Within DFT-PBEsol, RhNiAl2 [C2/m] is found to have an enthalpy of formation of -0.56 eV/atom. KNaCl2 [R-3m] was studied in RPBE, where its enthalpy of formation equals -1.84 eV/atom. Within DFT-PBEsol, tetragonal AlAg [P4/mmm] is found to have an enthalpy of formation of -0.04 eV/atom. Within PBE+D3(BJ), trigonal ZrSn2S4Se2 [P3m1] is found to have an enthalpy of formation of -0.84 eV/atom. Ga3NSe3 [P-62m] was studied in PBE+D3(BJ), where its enthalpy of formation equals -0.18 eV/atom. Within DFT-PBEsol, Ba2AlTaO6 [P4/mmm] is found to have an enthalpy of formation of -3.11 eV/atom. Within DFT-PBE, MgCdSSe [Pmm2] is found to have an enthalpy of formation of -0.97 eV/atom. hexagonal iron diselenide (FeSe2) [P63/mmc] was studied in PBE+D3(BJ), where its enthalpy of formation equals -0.24 eV/atom. Experiment gives FeSe2 (phase not stated) a formation enthalpy of -108.7 kJ/mol (298.15 K, derived from measured decomposition enthalpy at 857 K, decomposition calorimetry). monoclinic Pd2NiPtGe4 [Pm] was studied in DFT-PBEsol, where its enthalpy of formation equals -0.47 eV/atom. tetragonal PdCoSi2 [P4/mmm] was studied in MACE-MPA-0 (machine-learned potential) (remark: doubtful: it relaxed to a cell whose proportions differ from the given one's by over 8%), where its enthalpy of formation equals -0.35 eV/atom. Within DFT-PBEsol, hexagonal Nb5N6 [P63/mcm] (remark: doubtful: it includes the strain energy of another functional's geometry) is found to have an enthalpy of formation of -1.32 eV/atom. MnFeCo6 [P4/mmm] was studied in DFT-PBE, where its enthalpy of formation equals 0.05 eV/atom.